With r2SCAN+rVV10, we obtain for the (110) facet of Sc2PbTe4 in I4_1/amd, tetragonal a surface energy per unit area of 0.4 J m⁻².
With r2SCAN, we obtain for Ga2Nd2Ge in Cmcm, orthorhombic a bulk modulus B0 of 77 GPa.
Calculations on the (100) surface of Nb5In in Cmmm with r2SCAN yield a vacuum work function of 4.7 eV.
Calculations on the (001) facet of Al3CuAs2Se2 in P-4m2, tetragonal with r2SCAN yield a VBM depth below vacuum of 6.0 eV.
Calculations on Al4CO4 (aluminum tetraoxycarbide) in Cmc2_1, orthorhombic (temperature: 300, grain: 55) with r2SCAN yield a max. principal κL (300 K, BTE, r2SCAN) of 59.78 W/m·K, an isotope-pure κph at T = 300 K, averaged over directions (BTE, r2SCAN) of 47.80 W/m·K, a τ_4ph⁻¹/τ_tot⁻¹ for heat-carrying modes (r2SCAN-BTE, T = 300 K) of 3.2 %, a phonon mean free path at 50% cumulative lattice thermal conductivity at 300 K (BTE, r2SCAN) of 199.6 nm, a lattice thermal conductivity along the a axis at 300 K from the Boltzmann transport equation with r2SCAN of 59.78 W/m·K and a κ_lat,b (300 K, BTE, r2SCAN) of 37.08 W/m·K.
With HSEsol, we obtain for TiMgN2 in R-3m, rhombohedral a V/N of 10 Å³/atom.
With HSE06, we obtain for Sn2Sb2Te5 in P-3m1 a V/N of 33 Å³/atom.
With the Bethe-Salpeter equation for an X-ray absorption spectrum (on r2SCAN's bands), we obtain for ferroelectric orthorhombic zirconia a σ_abs at the first O K-edge XAS peak (BSE) of 1.72 Mb.
With HSE06, we obtain for AlCuTeSe in Cc, monoclinic a calculated band gap of 2.2 eV.
With r2SCAN+rVV10, we obtain for B1 calcium sulfide a net magnetic moment μ of 0.0 μ_B/atom.
With HSE06, we obtain for ZnTbRbTe3 in Cmcm, orthorhombic a highest zone-centre vibrational wavenumber from HSE06, excluding the LO shift of 187 cm-1, a HSE06 differential Raman cross section per unit volume of the most intense peak above 50 cm⁻¹ of 486.6 10⁻⁹ per cm and steradian, a total Raman dS/dΩ (HSE06, non-LO modes with ω > 50 cm⁻¹) of 1231.5 10⁻⁹ per cm and steradian, an area of the dominant Raman line normalised to that of the whole spectrum, from the HSE06 hybrid functional of 40 % and a wavenumber of the most intense Raman band calculated with HSE06 of 123 cm-1.
Calculations on Ba3In2O6 in I4/mmm (temperature: 300) with HSE06 yield a κph at 300 K along the most thermally conductive direction, from the BTE at the HSE06 level of 1.99 W/m·K, an isotropic average of κl at 300 K in the absence of isotopic disorder (HSE06 Boltzmann transport calculation) of 1.82 W/m·K, a τ_4ph⁻¹/τ_tot⁻¹ for heat-carrying phonons at T = 300 K (HSE06, Boltzmann equation) of 26.4 %, a phonon MFP at 50% of cumulative κL at 300 K from the HSE06 Boltzmann transport equation of 3.4 nm, an a-axis lattice thermal conductivity at 300 K (BTE, HSE06) of 1.99 W/m·K and a HSE06 phonon thermal conductivity in the b direction at 300 K from Boltzmann transport theory of 1.99 W/m·K.